When the reaction Si-C + CH3OH → Si-OCH3 + H-C of one molecule with one Si-C bond in a-SiCN:H with 39 at.% H (modeled as Si<sub>36</sub>N<sub>22</sub>C<sub>28</sub>H<sub>54</sub>) (at one 1.89 Å bond picked as typical, with the attacked Si bonded to 3 N and 1 C, and the leaving C to 2 H and 2 Si at angles of 107°, 110° and 115° to the bond, with the molecule beside it, before it reacts) is calculated with r2SCAN+rVV10 (remark: the glass is a bond-switching model), the Si(attacked)–C(leaving) distance is 1.89 Å, the distance of the molecule's oxygen atom from the attacked silicon atom is 5.51 Å, the distance between the O of the molecule and the transferred H is 0.98 Å and the C(leaving)–H(transferred) distance is 6.02 Å.
When the reaction Si-CH3 + H2 → Si-H + CH4 of one molecule with one Si-CH3 bond in Si<sub>40</sub>C<sub>44</sub>H<sub>60</sub> model of a-SiC:H at 42 at% H (at one 1.86 Å bond picked as typical, with the attacked Si bonded to 4 C, and the leaving C to 3 H and 1 Si at angles of 107°, 113° and 114° to the bond, with the molecule beside it, before it reacts) is calculated with r2SCAN+rVV10 (remark: the glass is a bond-switching model), the Si(attacked)–C(leaving) distance is 1.86 Å, the interatomic distance from the attacked Si center to the attacking H of the reacting molecule is 5.26 Å, the H···H distance (attacking atom of the molecule to transferred atom) is 0.75 Å and the C(leaving)–H(transferred) distance is 5.33 Å.
When the reaction Si-CH3 + HF → Si-F + CH4 of one molecule with one Si-CH3 bond in organosilicate glass (SiCOH) with one methyl group to three Si (modelled as Si30C10O55H30) (at one 1.83 Å bond picked for a low transition state, with the attacked Si bonded to 3 O and 1 C, and the leaving C to 3 H and 1 Si at angles of 109°, 111° and 113° to the bond, with the molecule beside it, before it reacts) is calculated with r2SCAN+rVV10 (remark: the glass is a bond-switching model), the Si(attacked)–C(leaving) distance is 1.83 Å, the distance of the molecule's fluorine atom from the attacked silicon atom is 3.50 Å, the distance between the F of the molecule and the transferred H is 0.96 Å and the C(leaving)–H(transferred) distance is 3.05 Å.
We ran r2SCAN+rVV10 on the reaction Si-C + H2 → Si-H + H-C of one molecule with one Si-C bond in SiCO glass without hydrogen (carbon content 9 at.%, represented by Si<sub>42</sub>C<sub>10</sub>O<sub>64</sub>) (at one 1.98 Å bond picked for a low transition state and for a low product, with the attacked Si bonded to 3 O and 1 C, and the leaving C to 4 Si at angles of 108°, 108° and 120° to the bond, with the molecule beside it, before it reacts) (remark: the glass is a bond-switching model) and found that its Si(attacked)–C(leaving) distance is 1.98 Å, its interatomic distance from the attacked Si center to the attacking H of the reacting molecule is 5.73 Å, its H···H distance (attacking atom of the molecule to transferred atom) is 0.75 Å and its C(leaving)–H(transferred) distance is 5.29 Å.
When the reaction Si-C + H2O → Si-OH + H-C of one molecule with one Si-C bond in a-SiCN:H with 21 at.% H (modeled as Si<sub>46</sub>N<sub>32</sub>C<sub>26</sub>H<sub>28</sub>) (at one 1.9 Å bond picked as typical, with the attacked Si bonded to 2 N and 2 C, and the leaving C to 2 H and 2 Si at angles of 107°, 110° and 112° to the bond, with the molecule beside it, before it reacts) is calculated with r2SCAN+rVV10 (remark: the glass is a bond-switching model; other bonds change too), the Si(attacked)–C(leaving) distance is 1.93 Å, the distance of the molecule's oxygen atom from the attacked silicon atom is 3.11 Å, the distance between the O of the molecule and the transferred H is 1.04 Å and the C(leaving)–H(transferred) distance is 2.98 Å.
When the reaction Si-CH3 + H2O → Si-OH + CH4 of one molecule with one Si-CH3 bond in organosilicate glass (SiCOH) with two methyl groups to three Si (modelled as Si27C18O45H54) (at one 1.83 Å bond picked for a low transition state, with the attacked Si bonded to 3 O and 1 C, and the leaving C to 3 H and 1 Si at angles of 110°, 111° and 113° to the bond, with the molecule beside it, before it reacts) is calculated with r2SCAN+rVV10 (remark: the glass is a bond-switching model), the Si(attacked)–C(leaving) distance is 1.83 Å, the distance of the molecule's oxygen atom from the attacked silicon atom is 4.69 Å, the distance between the O of the molecule and the transferred H is 0.97 Å and the C(leaving)–H(transferred) distance is 4.10 Å.
We ran r2SCAN+rVV10 on the reaction Si-C + H2 → Si-H + H-C of one molecule with one Si-C bond in organosilicate glass (SiCOH) with 25% of its bridges as Si-CH<sub>2</sub>-Si (Si<sub>32</sub>C<sub>16</sub>O<sub>48</sub>H<sub>32</sub> model) (at one 1.88 Å bond picked for a low transition state, with the attacked Si bonded to 1 O and 3 C, and the leaving C to 2 H and 2 Si at angles of 107°, 108° and 117° to the bond, in the product) (remark: the glass is a bond-switching model) and found that its Si(attacked)–C(leaving) distance is 3.48 Å, its interatomic distance from the attacked Si center to the attacking H of the reacting molecule is 1.47 Å, its H···H distance (attacking atom of the molecule to transferred atom) is 2.51 Å and its C(leaving)–H(transferred) distance is 1.09 Å.
We ran r2SCAN+rVV10 on the reaction Si-C + H2 → Si-H + H-C of one molecule with one Si-C bond in amorphous SiOCN with 11% H (modelled as Si40O40N18C10H14) (at one 1.93 Å bond picked as typical, with the attacked Si bonded to 1 O, 1 N and 2 C, and the leaving C to 4 Si at angles of 102°, 107° and 113° to the bond, in the product) (remark: the glass is a bond-switching model) and found that its Si(attacked)–C(leaving) distance is 3.21 Å, its interatomic distance from the attacked Si center to the attacking H of the reacting molecule is 1.44 Å, its H···H distance (attacking atom of the molecule to transferred atom) is 3.19 Å and its C(leaving)–H(transferred) distance is 1.11 Å.
When the reaction Si-CH3 + HF → Si-F + CH4 of one molecule with one Si-CH3 bond in organosilica glass (SiCOH) with equimolar CH3 and Si (model composition Si<sub>22</sub>C<sub>22</sub>O<sub>33</sub>H<sub>66</sub>) (at one 1.84 Å bond picked as typical, with the attacked Si bonded to 3 O and 1 C, and the leaving C to 3 H and 1 Si at angles of 109°, 111° and 113° to the bond, with the molecule beside it, before it reacts) is calculated with r2SCAN+rVV10 (remark: the glass is a bond-switching model), the Si(attacked)–C(leaving) distance is 1.84 Å, the distance of the molecule's fluorine atom from the attacked silicon atom is 4.81 Å, the distance between the F of the molecule and the transferred H is 0.95 Å and the C(leaving)–H(transferred) distance is 3.46 Å.
We ran r2SCAN+rVV10 on the reaction Si-C + H2O → Si-OH + H-C of one molecule with one Si-C bond in Si<sub>28</sub>B<sub>24</sub>N<sub>54</sub>C<sub>8</sub>H<sub>10</sub> model of amorphous SiBCN with 8 at.% hydrogen (at one 1.93 Å bond picked for a low transition state, with the attacked Si bonded to 3 N and 1 C, and the leaving C to 2 B and 2 Si at angles of 95°, 112° and 129° to the bond, in the product) (remark: the glass is a bond-switching model) and found that its Si(attacked)–C(leaving) distance is 3.04 Å, its distance of the molecule's oxygen atom from the attacked silicon atom is 1.65 Å, its distance between the O of the molecule and the transferred H is 1.97 Å and its C(leaving)–H(transferred) distance is 1.09 Å.